First-principles data

[r2SCAN+rVV10] hydrogenated a-Si containing 10 atomic percent hydrogen (represented by H12Si108), one Xe atom, deepest energy well in a single cell, centered 2.82 Å from the closest atom of the undisturbed matrix, with a closest contact of 3.05 Å between Xe and Si (remark: not checked against measurements; a learned potential made the glass): solution energy (relative to the free gas, negative if bound) = 1.45 eV, zero-point energy correction to the solution energy = 0.02 eV
[r2SCAN meta-GGA] RuSi (Pm-3m), interstitial Cd (remark: not checked against measurements; it pushes an atom of Si off its site): dissolution energy of Cd, referenced to bulk Cd = 8.13 eV